When the reaction CH4* → CH3* + H* on Al-terminated γ-TiAl(110) precovered with 10.2 CH3 per nm² (simulation cell of 1.37 nm² in the surface plane) is calculated with harmonic transition-state theory on r2SCAN+rVV10//rev-vdW-DF2 (remark: the same calculation in rev-vdW-DF2 missed its lab check on clean surfaces' barriers; the surface itself rearranges; the layer rearranges into a lower form than its reference; the layer has a lower arrangement that the search missed; counts from the reactant's rearranged layer; may include a further rebuilding of the surface; the slab's lower magnetic state isn't used), the log10 of the forward rate constant in s⁻¹ (200 °C) is -12.7, the log10 of the forward rate constant in s⁻¹ (300 °C) is -8.9 and the log10 of the forward rate constant in s⁻¹ (400 °C) is -6.2.
We ran harmonic transition-state theory on optB88-vdW//rev-vdW-DF2 on the reaction Al(CH3)2(Cp)* → Al(CH3)(Cp)* + CH3* on Al-terminated Ni2Al3(10-11) (remark: the same calculation in rev-vdW-DF2 missed its lab check on barriers; an adsorbate's ring lies on the surface, and has nearly left its metal) and found that its log10 of the forward rate constant in s⁻¹ (200 °C) is 8.4, its log10 of the forward rate constant in s⁻¹ (300 °C) is 9.6 and its log10 of the forward rate constant in s⁻¹ (400 °C) is 10.4.
When an O atom (bonded to 2 Ga and 1 Zn; 2.62 Å from the defect) at interstitial H (charge -1; as H on metal; nearest metals Zn at 1.7 Å, Ga at 1.7 Å, Ga at 2.7 Å, Zn at 2.8 Å and Zn at 3.1 Å) in amorphous Ga-Zn mixed oxide with a molar Ga-to-Zn ratio of 1:2 is calculated with r²SCAN (remark: such values missed their lab check; a learned potential made the glass; usually not the lowest form at this charge), the quadrupole coupling C_Q of ¹⁷O is 5.74 MHz and the field-gradient asymmetry η is 0.57.
When the band of the symmetric Si-O stretch of O bonded to C and Si (mixed with the symmetric Si-O stretch of O bonded to two Si; motion of the slab's own bonds; one mode per cell) at the reacting site after the step O-H* + Si(nPr)(OMe)3 → O-Si(OMe)3* + C3H8 on amorphous SiO₂ surface with 4.1 OH groups per nm² (lateral cell size 1.5 nm²) is calculated with rev-vdW-DF2 (remark: not checked against measurements; one small patch, and a learned potential made the glass; the product may have lower forms; less sure, as it couples to atoms that were held), the infrared intensity (per cell, field normal to the surface) is 2.8 km/mol.
When the nitrogen vacancy with an added sulfur atom near the interface of SiO₂ deposited on the polar faces of GaN (depth 1.3 Å in the GaN, Ga-polar (0001) face against SiO₂, interface 1) is calculated with TASK (remark: one site in one model; shallow levels aren't counted; the defect moves or rebonds away from this site), the stable charge with the Fermi level at the VBM of GaN is 1 e and the stable charge with the Fermi level at the CBM of GaN is -1 e.
When the reaction Zn(C2H5)Cl* → Zn(C2H5)* + Cl* on Co(0001) is calculated with optB88-vdW//rev-vdW-DF2 (remark: the same calculation in rev-vdW-DF2 missed its lab check; no saddle, as the path falls straight to the products; a reactant or product has no intact minimum), the energy of the proposed path's top relative to the gas-phase reactant is -1.08 eV.
We ran transition-state theory with Eckart tunneling on ωB97M-V//ωB97X-D3(BJ) on the gas-phase insertion TaH3Cp2 + SiCl2 → TaH2(SiHCl2)Cp2 (remark: this method missed its lab check on rates; overstated, as the saddle lies below the reactants; may be far slower at low pressure) and found that its log10 of the reaction probability per collision (100 °C, high-pressure limit) is -0.1, its log10 of the reaction probability per collision (200 °C, high-pressure limit) is -1.0, its log10 of the reaction probability per collision (300 °C, high-pressure limit) is -1.8 and its log10 of the reaction probability per collision (400 °C, high-pressure limit) is -2.5.
We ran ωB97M-V/SMD//B3LYP-D4 on Si-N bond breaking by 2 HF (aqueous, Si3N4 cluster model Si(NH₂)₂(OH)-N(SiH₃)₂) (associative mechanism, 3 additional explicit waters, preformed etchant complex at 1 mol/L) (remark: this method missed its lab check; probably overstates the barrier, as another protonated group would leave first; ωB97M-V's Si-N barriers are far below those from measured etch rates) and found that its gas-phase electronic part of the Gibbs energy barrier at 25 °C is 73.7 kJ/mol, its continuum solvation part of the Gibbs energy barrier at 25 °C is 12.6 kJ/mol, its zero-point part of the Gibbs energy barrier at 25 °C is -11.6 kJ/mol, its thermal enthalpy part of the Gibbs energy barrier at 25 °C is -4.8 kJ/mol and its entropic (-TΔS) part of the Gibbs energy barrier at 25 °C is 9.6 kJ/mol.
We ran r2SCAN on HSE06 geometries on manganese at the zirconium position (Mn_Zr) in monoclinic ZrO₂ (P2₁/c) (charge +2, spin 1/2, about C1 symmetry, nucleus: O with 1 Mn at 1.84 Å and 2 Zr at 2.11 to 2.19 Å, 1.84 Å from the atom with the most spin) (remark: the ground state is unsure; may be spin-contaminated; in a test radical the isotropic part was over 25% off the all-electron value) and found that its isotropic ¹⁷O hyperfine coupling a is -4.27 MHz and its axial ¹⁷O hyperfine coupling b (A∥ = a + 2b) is 12.5 MHz.
We ran binary-encounter-Bethe (BEB) theory on G0W0 levels//ωB97X-D3(BJ) on gaseous CrH (name: chromium monohydride) (remark: not checked against measurements) and found that its electron-impact ionization rate coefficient (Maxwellian electrons, kT = 2 eV) is 5.9e-16 m³/s, its electron-impact ionization rate coefficient (Maxwellian electrons, kT = 3 eV) is 3.2e-15 m³/s, its electron-impact ionization rate coefficient (Maxwellian electrons, kT = 5 eV) is 1.4e-14 m³/s and its electron-impact ionization rate coefficient (Maxwellian electrons, kT = 10 eV) is 5.4e-14 m³/s.
We ran HSE06 on r2SCAN geometries on a Ga atom (bonded to 5 O; 3.76 Å from the defect) at an O vacancy (charge +2; the missing O was bonded to 2 Ga and 1 Zn; nearest metals Ga at 1.6 Å, Ga at 2.4 Å, Zn at 2.8 Å, Ga at 3.4 Å and Ga at 3.6 Å) in amorphous Ga-Zn oxide (Ga:Zn = 5:1) (remark: such values missed their lab check; a learned potential made the glass; the sign means little, as η is near 1) and found that its quadrupole coupling C_Q of ⁷¹Ga is -14.0 MHz.
We ran HSE06 on interstitial H (charge 0; as H on metal; nearest metals Ga at 1.8 Å, Ga at 2.5 Å, Ga at 2.5 Å, Ga at 2.8 Å and Ga at 3.0 Å) in am-Ga₂O₃ (remark: not checked against measurements; a learned potential made the glass) and found that its energy relative to the mean of the two neighbouring charge states (positive if this form is never stable, counting only the hydride at -1) is 2.15 eV.
We ran ωB97M-V/C-PCM//B3LYP-D4 on the aqueous oxidation of the Si-Si bond of SiH2(OH)-SiH3 (a cluster model of silicon) by H2O2 with HCl (3 further explicit waters, etchant at 1 mol/L, its parts already together, multistep oxidation) (remark: this method missed its lab check; in ωB97M-V/SMD it lies below a neighboring minimum, so is no barrier from that side) and found that its Gibbs energy of the second transition state relative to the separated reactants (H transfer, 25 °C) is 31.3 kJ/mol.
We ran PBE0-D3(BJ) on r2SCAN+rVV10 geometries on one He atom in In₂O₃ in non-crystalline form (at one cell's bottleneck, in a ring of 4 In and 4 O atoms, centred 1.41 Å from the nearest atom of the undisturbed glass, closest contact He to In 2.17 Å) (remark: not checked against measurements; a learned potential made the glass; bonds of the glass change) and found that its barrier to permeation (highest point of the easiest path through the glass, relative to the free gas) is 1.38 eV and its barrier to diffusion (highest point of the easiest path through the glass, relative to the lowest site) is 1.21 eV.
When the pre-reactive complex for gas-phase ligand exchange between ScBr₃ and SiH(CH₃)₃ to form ScHBr₂ and SiBr(CH₃)₃ (singlet state) is calculated with ωB97X-D3(BJ), the Si-Br distance (bond that the reaction forms) is 3.94 Å and the Si-Br Mayer bond order (bond that the reaction forms) is 0.00.
When an In atom (with a share of the trapped electrons; neighbours O at 2.11, 2.15 and 2.17 Å; nearest metal Zn at 2.52 Å; 1.65 Å from the defect) at an O vacancy with one H 3.5 Å away (charge -1; as H on metal; the missing O was bonded to 1 In and 3 Zn; the metals nearest to the vacant site are In at 1.6 Å, Zn at 1.9 Å, Zn at 2.6 Å, Zn at 2.6 Å and Zn at 3.0 Å) in amorphous In-Zn mixed oxide with a molar In-to-Zn ratio of 1:5 is calculated with LAK on r2SCAN geometries (remark: such values missed their lab check, which had only other elements; a learned potential made the glass; metals trap two of the electrons, and in HSE06 such forms are almost never as stable as charge +1; includes a lasting rearrangement of the glass), the quadrupole coupling C_Q of ¹¹⁵In is -465 MHz and the field-gradient asymmetry η is 0.33.
We ran rev-vdW-DF2 on substitutional Ag at the Ti site 3.8 Å below the Si/Ti-terminated Ti₅Si₃(0001) surface and found that its height of Ag above the clean surface's top atoms is -3.75 Å, its displacement of Ag from the lattice site is 0.10 Å, its distance from Ag to the nearest Si is 2.62 Å, its distance from Ag to the nearest Ti is 2.67 Å, its Bader charge of Ag is -0.59 e and its largest displacement of a host atom is 0.09 Å.
We ran rev-vdW-DF2 on the Si-terminated NbSi₂(101̄2) slab with one Pd atom substituted for Si in its uppermost atomic plane (remark: metastable, as the impurity lies lower away from the site) and found that its height of Pd above the clean surface's top atoms is 0.27 Å, its displacement of Pd from the lattice site is 0.29 Å, its distance from Pd to the nearest Si is 2.69 Å, its distance from Pd to the nearest Nb is 2.72 Å, its Bader charge of Pd is -0.56 e and its largest displacement of a host atom is 0.10 Å.
We ran HSE06 on r2SCAN+rVV10 geometries on monolayer MgCl₂ on monolayer SnS₂ (parallel, AbC AbC stacking) (stacking listed bottom to top, anions in uppercase, layers strained to a common in-plane lattice constant) (remark: not checked against measurements) and found that its computed band gap is 2.46 eV.
When the reaction CH3CHCH2* → CH3CCH2* + H* on Al/Cu-terminated θ-CuAl2(101) is calculated with RPBE//rev-vdW-DF2 (remark: the reactant is unbound in this method, so this means little), the activation barrier from the adsorbed reactant is 1.27 eV.
When substitutional Hf on the N site (Hf_N) in freestanding monolayer h-BN is calculated with HSE06 (remark: the conduction band edge is a weakly bound state; such values missed their lab check), the transition level below conduction band (+2/+1) is 6.81 eV.
When SiH₄ adsorbed at 2.4 (CH₃)₃CN nm⁻² precoverage on the Si-terminated tetragonal MoSi₂(112) surface (simulation cell of 1.65 nm² in the surface plane) is calculated with rev-vdW-DF2, the net Bader charge on the adsorbate is 0.00 e, the work function change on adsorption is 0.05 eV and the highest harmonic wavenumber of the adsorbate is 2175 cm-1.
We ran r2SCAN+rVV10 on a t-Hf₀.₅Zr₀.₅O₂ (001) slab in vacuum (P42/nmc, 6 cation layers) (Miller indices referred to a 3.6 × 3.6 × 5.2 Å cell, alternating Hf and Zr planes, 4 H₂O adsorbed per 26 Å² cell on each surface) (remark: not checked against measurements; the bare film is only metastable; it may have no barrier to the lower form; some molecules are loosely bound and turn easily; sensitive to the arrangement of H; only metastable) and found that its change in ionisation energy from the bare film (from the bulk band edge, mean of both faces) is -0.68 eV.
We ran r2SCAN+rVV10//rev-vdW-DF2 on the reaction Ru(cymene)(chd)* → Ru(cyclo[CH2CHCHCHCHCH])(cymene)* + H* on Ru(0001) precovered with 5.7 CO per nm² (1.59 nm² cell, chd: 1,3-cyclohexadiene, cymene: p-cymene) (remark: the same calculation in rev-vdW-DF2 missed its lab check on clean surfaces' barriers; any barrier to entering the layer is left out) and found that its energy of the transition state relative to the gas-phase reactant is -1.75 eV.
We ran r²SCAN on an O atom (bonded to 4 In; 2.79 Å from the defect) at an O vacancy (charge 0; the missing O was bonded to 4 In; nearest metals In at 1.6 Å, In at 1.9 Å, In at 2.0 Å, In at 2.7 Å and In at 3.6 Å) in amorphous In-Ga-Zn-O (In:Ga:Zn = 4:1:1) (remark: such values missed their lab check; a learned potential made the glass) and found that its quadrupole coupling C_Q of ¹⁷O is -2.83 MHz and its field-gradient asymmetry η is 0.52.
When an O atom (neighbours In at 2.01 Å (which has 4 O), In at 2.14 Å (5 O), In at 2.24 Å (6 O); 2.52 Å from the defect) at an O vacancy (charge 0; the missing O was bonded to 2 In and 1 Ga; nearest metals In at 1.6 Å, Ga at 1.7 Å, In at 2.2 Å, In at 3.1 Å and Zn at 3.5 Å) in amorphous In-Ga-Zn-O (In:Ga:Zn = 3:1:1) is calculated with HSE06 ΔSCF on r2SCAN geometries (remark: not checked against measurements; a learned potential made the glass), the core-level O 1s binding-energy shift (relative to its element's mean in the defect-free film) is 0.02 eV.
When the reaction Si-O + HCl → Si-Cl + H-O of one molecule with one Si-O bond in Al₂SiO₅ in non-crystalline form (single Si–O bond (1.6 Å) selected for a low-lying transition state, with the Si under attack coordinated by 4 O and the leaving O coordinated by 1 Si + 1 Al, angle to the bond 115°, product state) is calculated with r2SCAN+rVV10 (remark: a learned potential made the glass; other bonds change too; the molecule falls apart with no barrier; the attacked bond doesn't fully break), the distance from the attacked Si to the leaving O is 1.74 Å, the distance from the attacked Si to the molecule's Cl is 2.22 Å, the distance from the molecule's Cl to the transferred H is 2.34 Å and the distance from the leaving O to the transferred H is 0.97 Å.
We ran optB88-vdW//rev-vdW-DF2 on the Ru(C₂H₅)F₄ + H → RuF₄ + C₂H₆ reaction with all species adsorbed on Al/Ru-terminated RuAl(110) (remark: this method puts whole depositions too far uphill) and found that its reaction energy (each species adsorbed separately) is -0.25 eV.
We ran PBEsol on polar orthorhombic (Pca21) HfO2 with Al on 6.25% of the cation sites and Ta on 6.25% of the cation sites (clamped to the polar phase's (001) plane at -2% biaxial strain, in its own lowest orientation, one quasi-random Hf28Al2Ta2O64 cell) (remark: not checked against measurements) and found that its energy relative to the polar Pca21 film is -14.6 meV per formula unit.
We ran binary-encounter-Bethe (BEB) theory on G0W0 levels//ωB97X-D3(BJ) on gaseous SiMe(NHMe) (name: methyl(methylamido)silicon) (remark: not checked against measurements) and found that its electron energy at the peak of the ionization cross section is 66 eV.
We ran r²SCAN on the Sn-decorated Σ7(321)/[1̄11] STGB in bcc-Mo (replacing Mo, 5.38 solute atoms per nm²) (remark: the solute changed the boundary's structure) and found that its shortest Sn-Sn distance is 2.73 Å, its shortest Sn-Mo distance is 2.78 Å, its Bader charge of the Sn solute is -0.11 e and its expansion normal to the boundary, relative to the clean one is 0.22 Å.
When F-43m InSb containing 4.5×10²⁰ cm⁻³ of Se_Sb defects (3.12% of Sb sites) (periodic doping, neutral charge state, lattice vectors held at pristine r2SCAN+rVV10 values, SOC off) is calculated with HSE06 on r2SCAN geometries (remark: not checked against measurements), the dopant scattering potential for electrons (rms matrix element times cell volume, between states 0.83 Å⁻¹ apart and 0.74 eV from the band edge) is 260 eV Å³.